Calculated properties

At the r²SCAN+rVV10 level, 4H-SiC(0001), with one H on each top Si atom, after replacing 6.1 H per nm² by Br (0.98 nm² cell) (remark: on the hexagonally stacked one of this polytype's two terraces) shows an avg. Bader partial charge prior to modification, surface Si binding 1 added Br of 2.87 e, a mean Bader charge of surface Si bonded to 1 added Br, after modification of 2.85 e, a pre-modification average Si–C back-bond distance (bonds that remain unbroken) at surface Si sites that bind 1 added Br of 1.879 Å and a mean Si–C back-bond length after modification, intact back bonds of surface Si bonded to 1 added Br of 1.875 Å.
At the r²SCAN+rVV10 level, (0001)-oriented AlN with NH2 (θ = 0.75) and NH3 (θ = 0.25) preadsorbed on separate top Al atoms, plus HF adsorbed at an areal density of 2.0 × 10¹⁴ cm⁻² (1.00 nm² cell) (remark: the polar slab has an unscreened field) shows an avg. Bader partial charge prior to modification, surface N binding 1 added H of -1.53 e and a mean Bader charge of surface N bonded to 1 added H, after modification of -1.38 e.
At the r²SCAN+rVV10 level, H-passivated Ge(100)-(2×1), one H per dimer atom, with 18.8 O per nm² adsorbed (1.28 nm² cell) (remark: a rebuilt layer, which a real surface needn't reach) shows an avg. Bader partial charge prior to modification, surface Ge binding 2 added O of -0.01 e, a mean Bader charge of surface Ge bonded to 2 added O, after modification of 1.28 e, a starting mean length of the surviving Ge–Ge back bonds at surface Ge to which 2 added O will be bonded of 2.461 Å and a mean Ge–Ge back-bond length after modification, intact back bonds of surface Ge bonded to 2 added O of 2.441 Å.
At the r²SCAN+rVV10 level, hydroxylated m-ZrO2(001) [7.5 bridging OH nm⁻², 5.6 OH nm⁻² → Br] (1.07 nm² cell) shows an avg. Bader partial charge prior to modification, surface Zr binding 1 added Br of 2.67 e, a mean Bader charge of surface Zr bonded to 1 added Br, after modification of 2.61 e, a pre-modification average Zr–O back-bond distance (bonds that remain unbroken) at surface Zr sites that bind 1 added Br of 2.158 Å and a mean Zr–O back-bond length after modification, intact back bonds of surface Zr bonded to 1 added Br of 2.122 Å.
At the r²SCAN+rVV10 level, S adsorbed on clean Ru(10-10), coverage 13.1 nm⁻² (0.92 nm² cell) (remark: a rebuilt layer, which a real surface needn't reach; r2SCAN+rVV10's magnetism here may be an artefact) shows an avg. Bader partial charge prior to modification, surface Ru binding 2 added S of -0.03 e, a mean Bader charge of surface Ru bonded to 2 added S, after modification of 0.22 e, a starting mean length of the surviving Ru–Ru back bonds at surface Ru to which 2 added S will be bonded of 2.640 Å and a mean Ru–Ru back-bond length after modification, intact back bonds of surface Ru bonded to 2 added S of 2.673 Å.
At the r²SCAN+rVV10 level, GaN(10-10) passivated by one NH2 on each outermost Ga and one H on each outermost N, with 8.1 HF per nm² adsorbed (0.99 nm² cell) shows an avg. Bader partial charge prior to modification, surface Ga binding 2 added F of 1.69 e, a mean Bader charge of surface Ga bonded to 2 added F, after modification of 1.85 e, a pre-modification average Ga–N back-bond distance (bonds that remain unbroken) at surface Ga sites that bind 2 added F of 1.954 Å and a mean Ga–N back-bond length after modification, intact back bonds of surface Ga bonded to 2 added F of 1.967 Å.
At the r²SCAN+rVV10 level, N adsorbed on clean Mo(211), coverage 2.1 nm⁻² (0.97 nm² cell) (remark: its electronic state is in doubt; r2SCAN+rVV10's magnetism here may be an artefact) shows an avg. Bader partial charge prior to modification, surface Mo binding 1 added N of -0.03 e, a mean Bader charge of surface Mo bonded to 1 added N, after modification of 0.33 e, a starting mean length of the surviving Mo–Mo back bonds at surface Mo to which 1 added N will be bonded of 2.685 Å and a mean Mo–Mo back-bond length after modification, intact back bonds of surface Mo bonded to 1 added N of 2.741 Å.
According to r²SCAN+rVV10, the initially bare (110) surface of rutile GeO2 after exchanging 8.4 oxygen atoms per square nanometer for 2 fluorine atoms apiece (1.07 nm² cell) (remark: sensitive to the slab's thickness) has a mean q_Bader(Ge) before modification, lifted surface Ge bonded to 3 added F atoms of 2.56 e and a mean net Bader charge after modification, lifted surface Ge atoms bonded to 3 added F atoms of 2.69 e.